compound, symmetry, system, theory, volume [Å3/atom]
Sc4Sn3Ge, Pmm2, -, MACE-MPA-0 (machine-learned potential), 22.7
KBaP, F-43m, -, r²SCAN, 37.1
BeCdHgSe3, Cm, -, r²SCAN, 24.6
ordered Sr0.25Ca0.75Po, Pm-3m, "biaxial ε∥ = +1.5%, (110) plane", HSE06, 37.0